First-principles data

Task: estimate the r2SCAN+rVV10 result for cubic Cu₃NbSe₄ (100) with an orthorhombic SrHfO₃ (101) overlayer.
Answer: smallest cross-interface atomic separation 1.99 angstrom

Q: What does r2SCAN+rVV10 give for hexagonal AlN (0001)A with a rhombohedral Pt₃Te₄ (0001) overlayer, coincidence cell 2?
A: The smallest cross-interface atomic separation is 2.04 angstrom and the interface dipole (ID) is -0.332 eV.

Task: estimate the r2SCAN+rVV10 result for cubic Lu₂O₃ (110) with a body-centered tetragonal In (101) overlayer, coincidence cell 2.
Answer: smallest cross-interface atomic separation 2.29 angstrom and interface dipole (ID) 1.89 eV

Q: What does r2SCAN+rVV10 give for Im-3m Mo(111) on Pnma GeSe(100)?
A: The smallest cross-interface atomic separation is 2.43 angstrom and the interface dipole (ID) is -0.102 eV.

Task: estimate the r2SCAN+rVV10 result for tetragonal YPO₄ (110) with a fcc Ag (111) overlayer.
Answer: smallest cross-interface atomic separation 2.41 angstrom and interface dipole (ID) 0.140 eV

Task: estimate the r2SCAN+rVV10 result for rhombohedral BiAlO₃ (11-20) with a cubic NaCl (110) overlayer.
Answer: smallest cross-interface atomic separation 2.47 angstrom

Q: What does r2SCAN+rVV10 give for rhombohedral B₆P (01-12) with a hexagonal Ti (0001) overlayer, coincidence cell 2?
A: The smallest cross-interface atomic separation is 2.27 angstrom and the interface dipole (ID) is -0.0131 eV.

Task: estimate the r2SCAN+rVV10 result for tetragonal SnO₂ (110) with a cubic V₃Sn (110) overlayer, coincidence cell 2.
Answer: smallest cross-interface atomic separation 1.90 angstrom and interface dipole (ID) -1.80 eV

Task: estimate the r2SCAN+rVV10 result for I4/mmm NbPd3(001) on I4/mmm SnF4(001).
Answer: smallest cross-interface atomic separation 2.02 angstrom and interface dipole (ID) -2.22 eV

Q: What does r2SCAN+rVV10 give for hexagonal Si₃N₄ (0001) with a hexagonal Hf₅Ge₃ (0001) overlayer?
A: The smallest cross-interface atomic separation is 2.13 angstrom and the interface dipole (ID) is -1.22 eV.

Task: estimate the r2SCAN+rVV10 result for cubic Ca₃SnO (110) with a fcc Ag (110) overlayer.
Answer: smallest cross-interface atomic separation 2.70 angstrom and interface dipole (ID) 1.92 eV

Q: What does r2SCAN+rVV10 give for P-6m2 MoP(10-10) on Fm-3m NaF(100)?
A: The smallest cross-interface atomic separation is 3.32 angstrom and the interface dipole (ID) is 0.193 eV.

Q: What does r2SCAN+rVV10 give for cubic C (110) with a tetragonal MgF₂ (100) overlayer?
A: The smallest cross-interface atomic separation is 2.80 angstrom.

Q: What does r2SCAN+rVV10 give for P63/mmc TaS2(0001) on Fm-3m SrS(100)?
A: The smallest cross-interface atomic separation is 3.29 angstrom and the interface dipole (ID) is 1.44 eV.

Task: estimate the r2SCAN+rVV10 result for tetragonal SnO₂ (100) with a hexagonal C (0001) overlayer.
Answer: smallest cross-interface atomic separation 3.00 angstrom and interface dipole (ID) -2.01 eV

Task: estimate the r2SCAN+rVV10 result for rhombohedral CdCl₂ (0001) with a B2 TbMg (110) overlayer.
Answer: smallest cross-interface atomic separation 2.50 angstrom and interface dipole (ID) -0.564 eV